{"compound": "tetragonal magnesium zinc oxide (MgZnO2)", "space_group": "#115", "system": "neutral v_Mg center, 32-atom cell", "method": "DFT-PBE", "total spin moment per cell [μ_B]": 2, "largest single-site spin moment (m_max) [μ_B]": 0.277}
{"compound": "rhombohedral LN", "space_group": "#161", "system": "Sn_Nb center, 1 in 8", "method": "DFT-PBEsol", "remark": "doubtful", "total spin moment per cell [μ_B]": 1}
{"compound": "Ruddlesden–Popper Sr3Ti2O7", "space_group": "I4/mmm", "system": "Ta substituting for Ti, 1 in 4", "method": "DFT-PBE", "remark": "doubtful", "total spin moment per cell [μ_B]": 0.342, "largest single-site spin moment (m_max) [μ_B]": 0.202}
{"compound": "wurtzite SiGe", "space_group": "#186", "system": "neutral v_Ge center, 48-atom cell", "method": "DFT-PBEsol", "total spin moment per cell [μ_B]": 0.006, "largest single-site spin moment (m_max) [μ_B]": 0.000}